Simulation summary

r2SCAN+rVV10 shifted to the HSE06 gap gives KNaHfBr6 in P-31c an onset of direct absorption at 1 per μm of 4.67 eV, a calculated onset above band gap of 0.03 eV, an onset of direct absorption at 10 per μm of 4.71 eV, a direct absorption at 589 nm of 0.00 per μm and an efficiency of an ideal solar cell 0.5 μm thick by direct absorption of 0.0 %.